First-principles data

According to DFT-PBEsol, the (11-20) surface of HfTa2MoC3 (R3m) (4.7 Å film) has a surface energy of 3.48 J/m2.

According to DFT-PBEsol, a neutral Zr-on-Sn antisite in Zr5GaSn2 (C2/c) (32-atom cell, from the pure elements) has a formation energy of 2.33 eV.

At the rVV10 level, neutral v_{Se} (site 1 of 3) in Pt₅S₄Se₃Te₃ (P1, triclinic) (30 atoms per supercell) shows a density of states within about 0.4 eV of the Fermi level of 0.332 states/eV per atom.

At the PET-OMAD-S (machine-learned potential) level, Zr₃In₂Al (P4/mmm, tetragonal) shows an elastic constant C44 of 82.43 GPa, a Poisson's ratio (Hill average) of 0.281, a longitudinal speed of sound in a polycrystal of 4.864 km/s, a transverse speed of sound in a polycrystal of 2.682 km/s and an elastic Debye temperature of 325.9 K.

At the DFT (LDA) level, the (100) surface of InPS2Se2 (C2) (8.8 Å film) shows an electron affinity of 4.43 eV.

According to hybrid DFT (HSE06), MgLa₂N₂ (110) (I4/mmm, tetragonal) (film thickness 10.6 Å) has a work function of 2.21 eV.

At the r2SCAN+SOC level, Cr3Si-type Nb₃Al shows a density of states within about 0.4 eV of the Fermi level of 1.187 states/eV per atom.

At the DFT-PBEsol level, neutral Ga_{Rh} (next to 4 Ga, 1 Ge and 8 Rh) in Rh₅Ga₂Ge (Pbam, orthorhombic) (32-atom supercell, elemental reference states) shows a formation energy of -0.12 eV.

According to DFT (r2SCAN), neutral v_{Si} (site 4 of 7) in PdNi₇GeSi₇ (Pm, monoclinic) (32 atoms per supercell) has a mean outward shift of the defect site's first shell of neighbours of -0.011 Å and a largest shift of a host atom of 0.117 Å.

At the DFT (r2SCAN) level, the (001) surface of FePt2Ni6 (C2/m) (21.6 Å film) shows a density of states within about 0.2 eV of the Fermi level of 0.893 states/eV per atom, a spin polarisation near the Fermi level of -66.95 % and a largest spin moment on one atom of 3.202 μB.

According to LDA+U, RbH₄VO₂F₄ (C2/c, monoclinic) has a largest spin moment on one atom of 1.847 μB.

According to DFT-PBEsol, CoNiInSb (100) (P2₁, monoclinic) (film thickness 19.4 Å) has a work function of 4.41 eV.

At the DFT (r2SCAN) level, a film, in (0001) orientation, of La (with a thickness of about 15 Å) shows a density of states within about 0.2 eV of the Fermi level of 2.331 states/eV per atom.

According to hybrid DFT (HSE06), CsNa2TaS4 (I-42m) has a calculated band gap of 3.58 eV.

At the hybrid DFT (HSE06) level, AsTe₂ (112̄0) (P3̄m1, trigonal) (film thickness 14.5 Å) shows a work function of 4.95 eV.

According to hybrid DFT (HSE06), Sr2HfSe4 (P21/m) has a volume of 31.0 Å³/atom.

At the hybrid DFT (HSE06) level, Nb6TeSe (Pm-3) shows a density of states within about 0.4 eV of the Fermi level of 0.420 states/eV per atom and an energy of mixing from Nb3Te and Nb3Se in the Pm-3n structure of 17.91 meV/atom.

At the DFT-PBEsol level, Zr₂PtPdGa₂ (112̄0) (P6̄m2, hexagonal) (film thickness 4.5 Å) shows a density of states within about 0.2 eV of the Fermi level of 1.105 states/eV per atom.

At the DFT (r2SCAN) level, a film, in (010) orientation, of AgInTiS₃ (around 8 Å in thickness, indices relative to the ordered structure's axes, outermost In exchanged for Li) shows an electron affinity of 4.29 eV.

At the r2SCAN+SOC level, Br_{Cl} in Rb₂NbCl₆ (Fm3̄m, cubic) (1 in every 24 substituted) shows a substitution energy of 0.45 eV.

According to r2SCAN+D4, Sr₂CaO₃ (101̄0) (P3̄m1, trigonal) (film thickness 12.3 Å) has an electron affinity of 1.75 eV.

According to r2SCAN0, SrCa3Ge2S8 (C2) has a calculated band gap of 4.17 eV.

According to PBEsol+SOC, Ni3Pt (P63/mmc) has a density of states within about 0.4 eV of the Fermi level of 1.654 states/eV per atom, a largest spin moment on one atom of 0.661 μB and a largest orbital moment on one atom, in size of 0.117 μB.

At the PET-MAD-S 1.6 (machine-learned potential) level, the (110) surface of CaZnSn (F-43m) (7.0 Å film) shows a surface energy of 0.85 J/m2.

According to DFT (r2SCAN), Lu_{Mg} (site 2 of 2) in MgBiO₃ (R3, rhombohedral) (1 in every 8 substituted) has a lattice constant a of 5.590 Å, a lattice constant c of 14.39 Å, a mean distance from the doped site to its 6 nearest neighbours of 2.193 Å and a change in volume per atom of 3.012 %.

According to DFT (r2SCAN), CrZn₇Ir (Imm2, orthorhombic) has a net magnetic moment of 0.38 μB/atom.

At the GFN1-xTB (tight binding) level, GaAl2P3 (Cc) shows a bulk modulus of 66 GPa.

At the DFT-PBEsol level, Mg substituting for In (site 2 of 2) in In3BiTe4 (Pmmn) (1 in 12) shows a lattice constant a of 6.237 Å, a lattice constant b of 12.48 Å, a lattice constant c of 6.237 Å, a mean distance from the doped site to its 6 nearest neighbours of 3.008 Å and a change in volume per atom of -0.521 %.

At the DFT (r2SCAN) level, La₂CoSi (112̄0) (R3m, rhombohedral) (film thickness 4.0 Å) shows a mean distance to the nearest neighbour of 2.360 Å, a distance between the film's outermost nuclei of 2.589 Å and a shortest distance between two atoms of 2.176 Å.

According to hybrid DFT (HSE06), TiVO₄ (001) (C2/m, monoclinic) (film thickness 12.3 Å) has a mean distance to the nearest neighbour of 1.794 Å, a distance between the film's outermost nuclei of 12.40 Å and a shortest distance between two atoms of 1.552 Å.

At the SevenNet-0 (machine-learned potential) level, FeRhCoGa (110) (F4̄3m, cubic) (film thickness 4.1 Å) shows a surface energy of 1.78 J/m2.

According to hybrid DFT (HSE06), Ag₂Al (P2₁/m, monoclinic) has a calculated band gap of 0.00 eV.